With r2SCAN meta-GGA, we obtain for neutral interstitial chromium in CrVP<sub>2</sub>O<sub>8</sub>F<sub>2</sub> (space group P-1, no. 2) (28 atoms per supercell, pure elements as reference) (remark: doubtful: it includes the strain energy of another functional's geometry) a defect formation energy of -4.0 eV. With DFT-LDA, we obtain for a neutral Mo vacancy (V_Mo) in WTiMo₂S₈ (space group Imm2) (24-atom supercell, referenced to the pure elements) (remark: doubtful: it includes the strain energy of another functional's geometry) a defect formation energy of 6.5 eV. Calculations on a neutral vacancy on the magnesium sublattice (site 2 of 5) in Mg<sub>12</sub>PdIn<sub>3</sub> (space group P4/mmm, no. 123) (32 atoms per supercell, pure elements as reference) with rMS-RPBEl (remark: doubtful: it includes the strain energy of another functional's geometry) yield a defect formation energy of 0.7 eV. Calculations on a neutral vacancy on the scandium sublattice (next to 2 C and 1 O) in Sc<sub>8</sub>C<sub>3</sub>Se<sub>4</sub>O (space group R-3m, no. 166) (32 atoms per supercell, pure elements as reference) with PET-OMat-S (machine-learned potential) yield a defect formation energy of 3.3 eV. With r2SCAN meta-GGA, we obtain for a neutral vacancy on the silicon sublattice (next to 3 Mo, 5 Si and 2 Ta) in Ta<sub>2</sub>MoGe<sub>2</sub>Si<sub>4</sub> (space group C2, no. 5) (27 atoms per supercell, pure elements as reference) a defect formation energy of 1.7 eV. Calculations on a neutral copper interstitial in Ag<sub>2</sub>AuGaF<sub>6</sub> (space group C2/m, no. 12) (30 atoms per supercell, pure elements as reference) with DFT (PBEsol) yield a defect formation energy of 1.3 eV. Calculations on a neutral germanium-on-nickel antisite defect (site 1 of 3) in ordered YNi<sub>2</sub>Ge<sub>1.5</sub>Si<sub>0.5</sub> (space group P-4m2, no. 115) (30 atoms per supercell, pure elements as reference) with DFT-LDA (remark: doubtful: it includes the strain energy of another functional's geometry) yield a defect formation energy of 0.6 eV. Calculations on a neutral zirconium-on-zinc antisite defect in Zr<sub>4</sub>ZnO<sub>2</sub> (space group P2<sub>1</sub>/m, no. 11) (28 atoms per supercell, pure elements as reference) with r2SCAN+SOC (remark: doubtful: it includes the strain energy of another functional's geometry) yield a defect formation energy of 2.3 eV. With PET-OMAD-S (machine-learned potential), we obtain for a neutral vacancy on the germanium sublattice (site 2 of 3) in Sn<sub>4</sub>Ge<sub>3</sub>Si<sub>5</sub> (space group Pm, no. 6) (24 atoms per supercell, pure elements as reference) a defect formation energy of 1.7 eV. With r2SCAN+D3(BJ), we obtain for a neutral hydrogen interstitial in TaWV<sub>2</sub>S<sub>8</sub> (space group P-6m2, no. 187) (36 atoms per supercell, pure elements as reference) (remark: doubtful) a defect formation energy of 0.1 eV. With DFT (PBEsol), we obtain for a neutral vacancy on the titanium sublattice in Mg<sub>2</sub>TiRh<sub>4</sub>In (space group P4/mmm, no. 123) (32 atoms per supercell, pure elements as reference) a defect formation energy of 4.8 eV. Calculations on a neutral oxygen interstitial in Ti<sub>4</sub>Co<sub>7</sub>Ge<sub>6</sub> (space group Im-3m, no. 229) (34 atoms per supercell, pure elements as reference) with HSE06 hybrid DFT (remark: doubtful: it includes the strain energy of another functional's geometry) yield a defect formation energy of -0.8 eV. Calculations on a neutral C interstitial in A15 Mo3Ge (space group Pm-3n) (32-atom cell, Ge-rich) with PET-MAD-S 1.6 (machine-learned potential) yield a defect formation energy of 3.5 eV. With DFT (PBEsol), we obtain for a neutral vacancy on the manganese sublattice in dimanganese nitride (space group P-31m, no. 162) (27-atom supercell, Mn-rich conditions) a defect formation energy of 1.0 eV. With DFT (PBEsol), we obtain for a neutral Ge-on-S antisite (site 1 of 2) in La4GeAsS2 (space group P2/m) (32-atom cell, from the pure elements) a defect formation energy of 3.3 eV. With DFT (PBEsol), we obtain for a neutral vacancy on the indium sublattice (site 1 of 4) in ordered In<sub>0.8</sub>Al<sub>0.2</sub>P<sub>0.4</sub>As<sub>0.6</sub> (space group Cm, no. 8) (30 atoms per supercell, pure elements as reference) (remark: doubtful: this method may have relaxed the cell to another structure than the given one) a defect formation energy of 3.8 eV.